Within r2SCAN with semicore states, a Ga atom (bonded to 4 O at 1.82 to 1.90 Å) in amorphous InGaZnO4 quenched at 270 K/ps (defect-free, quenched sample 3) (remark: such values missed their lab check; a learned potential made the glass; the sign means little, as η is near 1) is found to have a C_Q(⁷¹Ga) of 12.8 MHz.